Calculated properties

We ran LDA on PtPdSi (space group I-4m2, #119) and found that its volume per atom is 14.9 Å3/atom.

When In$_3$NPAs (space group P3m1, #156) is calculated with PET-OMat-S (machine-learned potential), the volume per atom is 23.8 Å3/atom.

When Nb$_6$GaSb (space group Pm-3, #200) (superlattice, 1/1 stacking) is calculated with PW91, the volume per atom is 18.0 Å3/atom.

When Ni$_2$InSb (space group Pmn2$_1$, #31) is calculated with GGA-PBE, the volume per atom is 17.1 Å3/atom.

When KLiTa$_2$O$_6$ (space group R3, #146) is calculated with GGA-PBEsol, the volume per atom is 12.3 Å3/atom.

We ran EAM (force field) on FeCoPdNi (space group Pmmm, #47) and found that its volume per atom is 12.3 Å3/atom.

We ran GGA-PBE on ordered ZnSe$_{0.5}$S$_{0.5}$ (space group P3m1, #156) (superlattice, 4/4 stacking) and found that its volume per atom is 21.9 Å3/atom.

We ran GGA-PBEsol on Ti$_2$GaC MAX phase and found that its volume per atom is 13.4 Å3/atom.

We ran Stillinger-Weber (force field) on Cd$_3$ZnS$_2$TeSe (space group Pm, #6) (superlattice, 2/2 stacking) and found that its volume per atom is 26.4 Å3/atom.

When Hf$_2$PtAl (space group Pmmm, #47) is calculated with GGA-PBEsol, the volume per atom is 17.7 Å3/atom.

When ordered CdS$_{0.5}$Se$_{0.5}$ (space group P3m1, #156) is calculated with Stillinger-Weber (force field), the volume per atom is 26.2 Å3/atom.

When MoVS$_2$Se$_2$ (space group P3m1, #156) is calculated with PBE+D3(BJ), the volume per atom is 18.1 Å3/atom.

We ran GGA-PBEsol on Ag$_2$InSn (space group P2/m, #10) (superlattice, 1/1 stacking) and found that its volume per atom is 20.6 Å3/atom.

When Ti2TaNbSi2Ge2 (space group Pmm2) (2 + 2 superlattice) is calculated with AM05, the volume per atom is 15.6 Å3/atom.

When Ni$_3$SeS (space group R3, #146) (superlattice, 1/1 stacking) is calculated with GGA-PBEsol, the volume per atom is 13.6 Å3/atom.

When NaBiTe$_2$ (space group P3m1, #156) is calculated with PET-MAD-S 1.6+D3(BJ) (machine-learned potential), the volume per atom is 40.1 Å3/atom.